LC-ωPBE-D3(BJ)/SMD//B3LYP-D4 predicts that the aqueous cleavage of the Si-N bond of SiF3-N(SiH3)2 (a cluster model of silicon nitride) by acid hydrolysis with H3O⁺ (6 further explicit waters, etchant at 1 mol/L, associative path) (remark: this method missed its lab check; probably too high, as the hydronium must stay beside the bond; ωB97M-V's Si-N barriers are far below those from measured etch rates) has an overall free-energy barrier ΔG‡ (25 °C, largest climb from the reactants or any earlier minimum) of 41.1 kJ mol⁻¹ and a log10 of the reaction rate per bond in 1/s from the Eyring equation at 25 °C with 1 M etchant of 5.6.
ωB97M-V/C-PCM//B3LYP-D4 gives HCl-induced splitting of NbO(OH)2-ONbO(OH)2 (Nb2O5 model cluster) at its Nb–O bond under aqueous conditions (3 extra explicit H2O, [preassociated etchant] = 1 M, via initial coordination of the entering group to the metal) (remark: this method missed its lab check; the metal has fewer neighbors than in many solids, so may react far more easily than its film; the metal may hold too few waters; ωB97M-V's barriers on metals are below measured ones; forms with a further bridge, which can be much lower, were left out) an overall free-energy barrier ΔG‡ (25 °C, largest climb from the reactants or any earlier minimum) of 41.8 kJ mol⁻¹ and a log10 k (Eyring, per bond, k in s⁻¹, 25 °C, 1 M preassociated etchant) of 5.5.
ωB97M-V/C-PCM//B3LYP-D4 predicts that F⁻-induced Si–N bond scission in SiF3-NHSiF3 (a cluster representing silicon nitride) in water (3 extra explicit H2O, [etchant] = 1 M, associative pathway) (remark: this method missed its lab check; ωB97M-V's Si-N barriers are far below those from measured etch rates) has an overall free-energy barrier ΔG‡ (25 °C, largest climb from the reactants or any earlier minimum) of 57.7 kJ mol⁻¹ and a log10 of the reaction rate per bond in 1/s from the Eyring equation at 25 °C with 1 M etchant of 2.7.
r2SCAN-D4/SMD//B3LYP-D4 gives the aqueous oxidation of the Ge-Si bond of GeH(SiH3)(OH)-SiH3 (a cluster model of SiGe) by ClO⁻ (3 further explicit waters, etchant at 1 mol/L, an alternative to the lowest path found, one-step oxidation) (remark: this method missed its lab check; only the oxidant's O transfer was searched, and its Cl transfer may be much faster; ωB97M-V's barriers for Ge and SiGe are far above those from measured etch rates) an overall free-energy barrier ΔG‡ (25 °C, largest climb from the reactants or any earlier minimum) of 24.5 kJ mol⁻¹.
ωB97M-V/C-PCM//B3LYP-D4 gives Si-Si bond cleavage in SiH(SiH3)2-SiH3 (a cluster model of silicon) by F⁻ in aqueous solution (2 extra explicit H2O, [etchant] = 1 M, associative pathway) (remark: this method missed its lab check) an overall free-energy barrier ΔG‡ (25 °C, largest climb from the reactants or any earlier minimum) of 91.5 kJ mol⁻¹ and a log10 of the reaction rate per bond in 1/s from the Eyring equation at 25 °C with 1 M etchant of -3.2.
PBE0-D3(BJ)/SMD//B3LYP-D4 predicts that Si-Si bond cleavage in Si(OH)3-SiH2SiH3 (a cluster model of silicon) by F⁻ in aqueous solution (3 extra explicit H2O, [etchant] = 1 M, associative pathway) (remark: this method missed its lab check) has an overall free-energy barrier ΔG‡ (25 °C, largest climb from the reactants or any earlier minimum) of 43.9 kJ mol⁻¹ and a log10 of the reaction rate per bond in 1/s from the Eyring equation at 25 °C with 1 M etchant of 5.1.
LC-ωPBE-D3(BJ)/SMD//B3LYP-D4 predicts that the aqueous cleavage of the Si-O bond of SiH-O at a corner of the cage Si4O6, whose other corners bear H (a cluster model of hydrogen silsesquioxane) by F⁻ (3 further explicit waters, etchant at 1 mol/L, associative path) (remark: this method missed its lab check; rough, as its top isn't a saddle) has an overall free-energy barrier ΔG‡ (25 °C, largest climb from the reactants or any earlier minimum) of 40.6 kJ mol⁻¹ and a log10 of the reaction rate per bond in 1/s from the Eyring equation at 25 °C with 1 M etchant of 5.7.
r2SCAN-D4/SMD//B3LYP-D4 predicts that aqueous-phase silicon–oxygen bond cleavage by HF2⁻ in hydrogen silsesquioxane modeled as the SiH(OSiH3)2–OSiH3 cluster (+3 explicit H2O, 1 M etchant, associative route, 2nd alternative to the lowest route found) (remark: this method missed its lab check; rough, as a constrained structure stands in for a saddle) has an overall free-energy barrier ΔG‡ (25 °C, largest climb from the reactants or any earlier minimum) of 53.7 kJ mol⁻¹.
LC-ωPBE-D3(BJ)/SMD//B3LYP-D4 gives Si–N bond cleavage in Si(CH3)(OH)2-NHSiH3 (SiCN cluster model) by two HF molecules in aqueous solution (associative mechanism, 3 additional explicit waters, preformed etchant complex at 1 mol/L) (remark: this method missed its lab check; ωB97M-V's Si-N barriers are far below those from measured etch rates) an overall free-energy barrier ΔG‡ (25 °C, largest climb from the reactants or any earlier minimum) of 40.8 kJ mol⁻¹ and a log10 k (Eyring, per bond, k in s⁻¹, 25 °C, 1 M preassociated etchant) of 5.6.
ωB97M-V/SMD//B3LYP-D4 predicts that the aqueous oxidation of the Si-Sb bond of SiH2(OH)-SbH2 (a cluster model of antimony-doped silicon) by HO2⁻ (1 M etchant, +3 explicit H2O, multi-step oxidation) (remark: this method missed its lab check) has a Gibbs energy of activation at 25 °C taken as the largest increase from the reactants or any preceding minimum on or off the reaction path of 53.4 kJ mol⁻¹ and a log10 of the reaction rate per bond in 1/s from the Eyring equation at 25 °C with 1 M etchant of 3.4.
ωB97M-V/SMD//B3LYP-D4 gives the aqueous cleavage of the Si-H bond of Si-H on the dimer of a nine-atom cage cut from Si(100) and capped with H (a cluster model of silicon) by water (helped by NH3) (3 extra explicit H2O, [etchant] = 1 M, associative pathway) (remark: this method missed its lab check) an overall free-energy barrier ΔG‡ (25 °C, largest climb from the reactants or any earlier minimum) of 108.4 kJ mol⁻¹, a log10 of the reaction rate per bond in 1/s from the Eyring equation at 25 °C with 1 M etchant of -6.2 and a per-bond log_10(k_TST/L mol⁻¹ s⁻¹) at 25 °C in the dilute limit of -6.2.
ωB97M-V/C-PCM//B3LYP-D4 predicts that the breaking by F⁻ in the presence of NH4⁺, in water, of the Si-Si bond of an edge SiF2-Si on a ten-atom silicon cage capped with H (a (100)-face cluster model of silicon) (associative mechanism, 3 additional explicit waters, preformed etchant complex at 1 mol/L) (remark: this method missed its lab check) has an overall free-energy barrier ΔG‡ (25 °C, largest climb from the reactants or any earlier minimum) of 46.9 kJ mol⁻¹ and a log10 k (Eyring, per bond, k in s⁻¹, 25 °C, 1 M preassociated etchant) of 4.6.
LC-ωPBE-D3(BJ)/SMD//B3LYP-D4 predicts that the OH⁻-induced splitting of the Si–N bond of the water-solvated silicon nitride cluster SiF3-NHSiH3 (4 additional explicit H₂O, etchant at 1 mol L⁻¹, alternative pathway (associative) rather than the lowest found) (remark: this method missed its lab check; ωB97M-V's Si-N barriers are far below those from measured etch rates) has an overall free-energy barrier ΔG‡ (25 °C, largest climb from the reactants or any earlier minimum) of 54.5 kJ mol⁻¹.
r2SCAN-D4/SMD//B3LYP-D4 predicts that the aqueous cleavage of the Si-C bond of Si(OH)3-CF3 (a cluster model of a low-k film, as made or after a plasma) by acid hydrolysis with H3O⁺ (3 further explicit waters, etchant at 1 mol/L, an alternative to the lowest path found, associative path) (remark: this method missed its lab check; probably too high, as the hydronium must stay beside the bond) has an overall free-energy barrier ΔG‡ (25 °C, largest climb from the reactants or any earlier minimum) of 152.1 kJ mol⁻¹.
ωB97M-V/SMD//B3LYP-D4 predicts that the water-only wet etch step on an oxidized Ti nitride surface (cluster TiF3-NHTi(OH)3, Ti-N bond hydrolyzed) (hydrolysis in pure H₂O, 3 explicit waters in addition to the reactants) (remark: this method missed its lab check; the metal has fewer neighbors than in many solids, so may react far more easily than its film; the metal may hold too few waters; ωB97M-V's barriers on metals are below measured ones; forms with a further bridge, which can be much lower, were left out) has an overall free-energy barrier ΔG‡ (25 °C, largest climb from the reactants or any earlier minimum) of 30.3 kJ mol⁻¹ and a log10 of the Eyring rate constant per bond (s⁻¹) in pure water at 25 °C of 7.5.
r2SCAN-D4/SMD//B3LYP-D4 predicts that the cleavage of the Si–Ge bond by aqueous OH⁻ in the SiH2(GeH3)-GeH3 cluster model of SiGe (4 additional explicit water molecules, 1 M etchant, direct pathway without an adduct, not the lowest path found) (remark: this method missed its lab check; ωB97M-V's barriers for Ge and SiGe are far above those from measured etch rates) has an overall free-energy barrier ΔG‡ (25 °C, largest climb from the reactants or any earlier minimum) of 56.5 kJ mol⁻¹.
ωB97M-V/SMD//B3LYP-D4 gives the aqueous cleavage of the Sn-O bond of Sn(OH)3-OGa(OH)2(H2O) (a cluster model of an oxide of In, Ga, Zn or Sn, such as IGZO or ITO) by acid hydrolysis with H3O⁺ (microsolvated by 3 additional H2O, c(etchant) = 1 mol/L, bond hydrolysis) (remark: this method missed its lab check; the metal has fewer neighbors than in many solids, so may react far more easily than its film; the metal may hold too few waters; ωB97M-V's barriers on metals are below measured ones; forms with a further bridge, which can be much lower, were left out) an overall free-energy barrier ΔG‡ (25 °C, largest climb from the reactants or any earlier minimum) of 51.3 kJ mol⁻¹ and a log10 of the reaction rate per bond in 1/s from the Eyring equation at 25 °C with 1 M etchant of 3.8.
ωB97M-V/SMD//B3LYP-D4 predicts that the aqueous cleavage of the Si-N bond of SiF3-NHSiH3 (a cluster model of silicon nitride) by H3PO4 (6 further explicit waters, etchant at 1 mol/L, associative path) (remark: this method missed its lab check; ωB97M-V's Si-N barriers are far below those from measured etch rates) has an overall free-energy barrier ΔG‡ (25 °C, largest climb from the reactants or any earlier minimum) of 44.0 kJ mol⁻¹ and a log10 of the reaction rate per bond in 1/s from the Eyring equation at 25 °C with 1 M etchant of 5.1.
PBE0-D3(BJ)/SMD//B3LYP-D4 predicts that the cleavage of the Ge–Si bond by aqueous F⁻ in the GeH2(SiH3)-SiH3 cluster model of SiGe (1 M etchant, no further explicit water, direct path not via an adduct) (remark: this method missed its lab check; rough, as its top isn't a saddle; with so few waters the barrier may be far off; ωB97M-V's barriers for Ge and SiGe are far above those from measured etch rates) has an overall free-energy barrier ΔG‡ (25 °C, largest climb from the reactants or any earlier minimum) of 104.0 kJ mol⁻¹ and a log10 of the reaction rate per bond in 1/s from the Eyring equation at 25 °C with 1 M etchant of -5.4.
PBE0-D3(BJ)/SMD//B3LYP-D4 predicts that the aqueous cleavage of the Si-C bond of Si(OH)3-CH2F (a cluster model of a low-k film, as made or after a plasma) by F⁻ (3 further explicit waters, etchant at 1 mol/L, associative path) (remark: this method missed its lab check) has an overall free-energy barrier ΔG‡ (25 °C, largest climb from the reactants or any earlier minimum) of 134.2 kJ mol⁻¹ and a log10 of the reaction rate per bond in 1/s from the Eyring equation at 25 °C with 1 M etchant of -10.7.
ωB97M-V/C-PCM//B3LYP-D4 gives the cleavage of the Al–N bond by aqueous F⁻ in the Al(OH)F(H2O)-NHAl(OH)2(H2O) cluster model of AlN (microsolvated by 3 extra waters, 1 mol/L etchant, metal binds the entering ligand first) (remark: this method missed its lab check; the metal has fewer neighbors than in many solids, so may react far more easily than its film; the metal may hold too few waters; ωB97M-V's barriers on metals are below measured ones; forms with a further bridge, which can be much lower, were left out) an overall free-energy barrier ΔG‡ (25 °C, largest climb from the reactants or any earlier minimum) of 36.1 kJ mol⁻¹ and a log10 of the reaction rate per bond in 1/s from the Eyring equation at 25 °C with 1 M etchant of 6.5.
PBE0-D3(BJ)/SMD//B3LYP-D4 gives the aqueous cleavage of the Si-O bond of Si(CH2OH)(OH)2-OSiH3 (a cluster model of a low-k film or a silane's monolayer) by acid hydrolysis with H3O⁺ (3 further explicit waters, etchant at 1 mol/L, associative path) (remark: this method missed its lab check; probably too high, as the hydronium must stay beside the bond) an overall free-energy barrier ΔG‡ (25 °C, largest climb from the reactants or any earlier minimum) of 81.2 kJ mol⁻¹ and a log10 of the reaction rate per bond in 1/s from the Eyring equation at 25 °C with 1 M etchant of -1.4.
ωB97M-V/SMD//B3LYP-D4 gives B–O scission by H3PO4(aq) + H3O⁺(aq) in borosilicate glass modeled as the B(OH)2–OSi(OH)3 cluster (associative mechanism, 3 additional explicit waters, preformed etchant complex at 1 mol/L) (remark: this method missed its lab check) an overall free-energy barrier ΔG‡ (25 °C, largest climb from the reactants or any earlier minimum) of 63.0 kJ mol⁻¹ and a log10 k (Eyring, per bond, k in s⁻¹, 25 °C, 1 M preassociated etchant) of 1.7.
r2SCAN-D4/SMD//B3LYP-D4 gives the aqueous cleavage of the Si-N bond of Si(NH2)3-NH2 (a cluster model of silicon nitride) by acid hydrolysis with H3O⁺ (4 further explicit waters, etchant at 1 mol/L, associative path) (remark: this method missed its lab check; ωB97M-V's Si-N barriers are far below those from measured etch rates) an overall free-energy barrier ΔG‡ (25 °C, largest climb from the reactants or any earlier minimum) of 41.9 kJ mol⁻¹ and a log10 of the reaction rate per bond in 1/s from the Eyring equation at 25 °C with 1 M etchant of 5.5.